Simulation summary

- SrMg4Zn (Pmma), Cd substituting for Mg (next to 6 Mg, 4 Sr and 2 Zn), 1 in 16: PET-OMat-S (machine-learned potential) (remark: doubtful: it relaxed to a cell whose proportions differ from the given one's by over 8%) substitution energy -0.29 eV
- HfSn3S2Se6 (Pm), As substituting for S (next to 1 Hf and 2 Sn), 1 in 4: optPBE-vdW (remark: doubtful: it includes the strain energy of another functional's geometry) substitution energy 1.83 eV
- Sc9ZrAl2 (P4/mmm, no. 123), Sn dopant on an Al site, 1 of 4 replaced: PBEsol substitution energy -0.93 eV
- Y3Rh9Sn3Si2 (P-62m), Lu substituting for Y, 1 in 6: HSE06 substitution energy -0.01 eV
- Ca2Ni3As4 (P4mm), P substituting for As (5-fold site), 1 in 16: r2SCAN substitution energy -0.45 eV
- ordered W1.5Mo1.5Al (R32, no. 155), Ge dopant on an Al site, 1 of 8 replaced: MACE-MPA-0 (machine-learned potential) substitution energy 0.67 eV
- HfMoSb4 (Cm, no. 8), Bi dopant on a Sb site (next to 3 Hf and 2 Mo), 1 of 32 replaced: PET-MAD-S 1.6 (machine-learned potential) substitution energy 0.51 eV
- Mg5PdIn (P4/mmm, no. 123), Hg dopant on an In site, 1 of 4 replaced: PET-OMat-S (machine-learned potential) substitution energy -0.24 eV
- CaZnAsCl, Se substituting for Cl in a sheet, 1 in 8: HSE06 (remark: doubtful: it includes the strain energy of another functional's geometry) substitution energy 2.55 eV
- Ta4W3 (R-3m, no. 166), Zr dopant on a Ta site (next to 4 Ta and 4 W), 1 of 16 replaced: r2SCAN+SOC substitution energy 0.82 eV
- InSbSe, Te substituting for Sb (site 2 of 2) in a sheet, 1 in 12: HSE06 (remark: doubtful: it includes the strain energy of another functional's geometry) substitution energy 0.76 eV
- Mo2VSnS8 (P3m1), Bi substituting for Mo (site 1 of 2), 1 in 6: SOGGA (remark: doubtful: it includes the strain energy of another functional's geometry) substitution energy 4.67 eV
- Ti6Co7Al16 (Fm-3m, no. 225), Sc dopant on a Ti site, 1 of 6 replaced: r2SCAN (remark: doubtful: it includes the strain energy of another functional's geometry) substitution energy -0.27 eV
- In3Ga4P3As4 (R3m, no. 160), Ge dopant on an In site (next to 4 As), 1 of 9 replaced: r2SCAN+D3(BJ)-ATM (remark: doubtful: the k-mesh, or the interpolation on it, may be too coarse) substitution energy 1.07 eV
- C15 NbCo2 (Fd-3m, no. 227), Bi dopant on a Nb site, 1 of 8 replaced: PBEsol substitution energy 1.56 eV
- ScAgSnS4 (Imma, no. 74), Cl dopant on a S site (next to 1 Ag, 1 Sc and 2 Sn), 1 of 16 replaced: HSE06 (remark: doubtful: it includes the strain energy of another functional's geometry) substitution energy -0.31 eV
- Ti3AlC2 (P63/mmc), Mg substituting for Ti (6-fold site), 1 in 24: PBEsol substitution energy 3.83 eV
- Au2Sb (P63/mmc, no. 194), Si dopant on a Sb site, 1 of 8 replaced: PET-OMAD-S (machine-learned potential) substitution energy 0.32 eV
- L10 VIr, W dopant on a vanadium site, 1 of 16 replaced: PBEsol substitution energy 0.48 eV
- cubic BaFeO3 (Pm-3m), Ni substituting for Fe, 1 in 7: r2SCAN (remark: doubtful: the cells may differ in a second way, such as a distortion that only some of them made, so their differences needn't come from the stated change) substitution energy 1.86 eV
- Zr7C2N5 (P-1), O substituting for N (site 1 of 3), 1 in 10: r2SCAN substitution energy -1.67 eV
- FeGa5 (I4/mcm, no. 140), Pt dopant on a Fe site, 1 of 8 replaced: PBEsol substitution energy -1.27 eV
- strontium aluminum niobate (Fm-3m, no. 225), Ni dopant on a Nb site, 1 of 4 replaced: r2SCAN+rVV10 substitution energy 9.71 eV
- SrAuSi (P-3m1, no. 164), Ca dopant on a Sr site, 1 of 18 replaced: PBEsol substitution energy 0.04 eV
- Ca3GeN (Pm-3m), Pb substituting for Ge, 1 in 8: PBEsol substitution energy -0.18 eV
- TiNbMo (P3m1, no. 156), Ta dopant on a Mo site, 1 of 9 replaced: PBEsol substitution energy 0.27 eV
- CaPt4Ga6 (P-6m2, no. 187), Si dopant on a Ga site (5-fold site), 1 of 18 replaced: r2SCAN substitution energy 0.04 eV
- Ti3IrPdIn3 (P-6, no. 174), Mn dopant on a Ti site, 1 of 9 replaced: PET-OMat-S (machine-learned potential) substitution energy 1.06 eV
- Sr2CuO2Cl (R-3m), N substituting for O, 1 in 8: N12 (remark: doubtful: it includes the strain energy of another functional's geometry) substitution energy 5.05 eV
- ordered Mg0.25Hg0.25Zn0.5Te (I-4, no. 82), Li dopant on a Zn site (site 1 of 2), 1 of 8 replaced: PET-OMat-S+D3(BJ) (machine-learned potential) substitution energy -0.56 eV
- Sn2Ge2Si3 (P1, no. 1), Sb dopant on a Si site (site 5 of 6), 1 of 12 replaced: GAM (remark: doubtful: it includes the strain energy of another functional's geometry) substitution energy 0.66 eV
- B2 MnPd, Bi dopant on a Mn site, 1 of 16 replaced: r2SCAN substitution energy 1.03 eV